Calculated properties

Task: estimate the r2SCAN molecular dynamics result for the recoil ejection of GeCl from the surface of Si0.5Ge0.5(100)-(2×1), with one Cl on each dimer atom (kick 25° from the outward normal at a random open azimuth to the group GeCl as a whole, which has 2 Ge-Ge and 1 Ge-Si bonds to the surface and whose Ge lies 2.05 Å below the highest atom, 1.22 nm² cell at 0 K, one trajectory after a recoil of 7.157 eV).
Answer: magnetic moment summed over the atomic spheres of the GeCl at 17.99 fs 0.00 Bohr magnetons, magnetic moment summed over the atomic spheres of the GeCl at 34.51 fs 0.00 Bohr magnetons, magnetic moment summed over the atomic spheres of the GeCl at 57.57 fs 0.06 Bohr magnetons, magnetic moment summed over the atomic spheres of the GeCl at 85.19 fs 0.03 Bohr magnetons, magnetic moment summed over the atomic spheres of the GeCl at 113.01 fs 0.00 Bohr magnetons and magnetic moment summed over the atomic spheres of the GeCl at 148.78 fs 0.21 Bohr magnetons